First-principles data

Compound  Symmetry  System  Functional  Remark  Result
β-gallia  C2/m, no. 12  complex of the gallium vacancy and substitutional magnesium on the gallium site, Ga site of CN 4 (mean Ga–O 1.84 Å) plus Ga site of CN 6 (mean Ga–O 2.00 Å), net spin 1 μB at charge +1, 2 μB at charge 0, metastable at charges +1 and 0  HISS  the same atoms are lower as another defect; may be a broken-symmetry spin state; one charge is never the lowest (negative U); the pair isn't bound at some charges; the host also self-traps holes; such barriers missed their lab check, and real ones can be far lower  Marcus barrier height for hole trapping at the defect with charge 0 0.02 eV
o-hafnium dioxide  Pca2₁, no. 29  complex of substitutional titanium on the hafnium site and substitutional nitrogen on the oxygen site, charge 0, spin 1/2, on the O site with 3 Hf at a mean 2.10 Å, about C1 symmetry, nucleus: O with 3 Hf at 2.02 to 2.16 Å, 2.69 Å from the atom with the most spin  PBEsol on HSE06 geometries  this charge is never the stable one; the electron may be partly the host's own  a_iso(¹⁷O) -9.71 MHz; A_dip(¹⁷O) (A∥ = A_iso + 2A_dip) -7.95 MHz; ¹⁷O quadrupolar coupling constant C_Q 1.58 MHz; ∫(ρ↑ − ρ↓) dV over the atom's Voronoi cell 0.049 electrons
4H-SiC(0001) slab with the remaining surface sites capped by H atoms  -  reaction F* + H* → HF(g) (recombinative desorption) at two neighbouring top atoms (Si-F and Si-H), 0.98 nm² supercell  HSE06-D3(BJ)//r2SCAN+rVV10  its k-points omit Γ, so the gap may be too wide  theoretical HOMO–LUMO gap of the thin slab before reaction (including surface states) 3.75 eV; vacuum-referenced highest occupied level of the unreacted slab -6.74 eV; lowest unoccupied orbital energy of the unreacted slab on the vacuum scale -3.00 eV; theoretical E_LUMO − E_HOMO of the thin slab after the step (surface states counted, any volatile product removed) 2.12 eV; vacuum-aligned highest occupied eigenvalue of the slab in the final state without any gas-phase product -5.54 eV; slab LUMO energy relative to vacuum after the reaction step (any gaseous product removed) -3.42 eV
wurtzite AlN  P63mc  Li on Al's site, charge 0, spin 1, about Cs symmetry, nucleus: N with 4 Al at 1.89 Å, 2.9 Å from the atom with the most spin, mean of 5 alike  HSE06  -  principal component of A(¹⁴N) with the smallest absolute value 0.23 MHz; intermediate-magnitude principal value of the ¹⁴N hyperfine tensor 0.25 MHz; ¹⁴N HFC tensor principal value of greatest magnitude 4.13 MHz; core contribution to A_iso(¹⁴N) -1.20 MHz
clean TiN(100)  -  intact adsorbed Si(OEt)4, adsorbed at an areal density of 0.86/nm²  r2SCAN on r2SCAN+rVV10 geometries  -  adsorbate-modified work function 2.19 eV
titanium diboride  P6/mmm, no. 191  AlB₂-type phase, under pure shear stress on (0001) along [2-1-10]  r²SCAN  -  d(Ti–B) of the most stretched bond at shear strain γ = 17.5% 2.606 angstrom; d(Ti–B) of the most stretched bond at shear strain γ = 21% 2.662 angstrom; d(Ti–B) of the most stretched bond at shear strain γ = 24.5% 2.719 angstrom; d(Ti–B) of the most stretched bond at shear strain γ = 28% 2.777 angstrom; d(Ti–B) of the most stretched bond at shear strain γ = 31.5% 2.838 angstrom; d(Ti–B) of the most stretched bond at shear strain γ = 35% 2.898 angstrom
In-Ga-Zn oxide (amorphous, 5:1:6 metal atomic ratio)  -  Zn atom (bonded to 5 O; 3.08 Å from the defect) at interstitial H (charge +1; as a hydroxyl; nearest metals Zn at 2.4 Å, In at 2.5 Å, In at 2.6 Å, In at 2.7 Å and In at 3.0 Å)  LAK on r2SCAN geometries  such values missed their lab check; a learned potential made the glass; the structure isn't a minimum in HSE06  ⁶⁷Zn quadrupole coupling constant (C_Q) -15.7 MHz
aqueous oxidation of the Si-H bond of an edge Si(OH)-H group on an H-capped ten-atom silicon cage modelling the Si(100) face, by H₂O₂ with HF  -  explicit solvation +3 H2O, 1 M etchant, components pre-bound, alternative to the lowest path located, one-step oxidation  r2SCAN-D4/SMD//B3LYP-D4  this method missed its lab check  maximum Gibbs energy rise from the reactants or any minimum to a later transition state at 25 °C 70.9 kJ mol⁻¹
bare (0001)-oriented Ru  -  band of the symmetric Ru-Al stretch of Al bonded to C, O and three Ru (mixed with the skeletal bend at Al bonded to C, O and three Ru; motion of the slab's own bonds; one mode per cell) at the reacting site after the step AlMe2(OiPr) → AlMe(OiPr)* + Me*, cell area 1.0 nm²  r2SCAN+rVV10  such values missed their lab check in r2SCAN+rVV10; the product may have lower forms  harmonic frequency 302 cm⁻¹; harmonic wavenumber ν̃ of the deuterated analogue (D instead of H) 282 cm⁻¹
GeH₂(OH)–SiH₃ + H₃O⁺(aq) (Ge–Si acid hydrolysis, SiGe cluster model)  -  3 additional explicit water molecules, 1 M etchant, associative pathway, not the lowest path found  r2SCAN-D4/SMD//B3LYP-D4  this method missed its lab check; rough, as a constrained structure stands in for a saddle; probably too high, as the hydronium must stay beside the bond; ωB97M-V's barriers for Ge and SiGe are far above those from measured etch rates  maximum Gibbs energy rise from the reactants or any minimum to a later transition state at 25 °C 195.6 kJ mol⁻¹
baddeleyite (zirconium oxide)  -  complex of substitutional magnesium on the zirconium site and substitutional germanium on the zirconium site, charge -1, spin 1/2, about C1 symmetry, nucleus: Zr with 7 O at 2.09 to 2.21 Å, 3.12 Å from the atom with the most spin  PBEsol on HSE06 geometries  this charge is never the stable one; the isotropic part lacks core polarization  b(⁹¹Zr) (axial hf coupling, A∥ = a + 2b) 0.23 MHz
gaseous Cu(acac)(SMe2)  -  name: (acetylacetonato)(dimethyl sulfide)copper  binary-encounter-Bethe (BEB) theory on G0W0 levels//ωB97X-D3(BJ)  not checked against measurements  electron-impact TICS at 50 eV 28.0 Å²; electron-impact TICS at 70 eV 30.2 Å²; electron-impact TICS at 100 eV 30.1 Å²; electron-impact TICS at 200 eV 25.2 Å²; electron-impact TICS at 500 eV 15.7 Å²; electron-impact TICS at 1000 eV 9.79 Å²